First-principles data

Formula & Symmetry & Method & Volume per atom [Å³ per atom] \\
\hline
MoSe$_4$Ti & No. 74 & DFT (r2SCAN) & 21 \\
Cu$_5$LaMn & No. 62 & DFT-PBE & 16 \\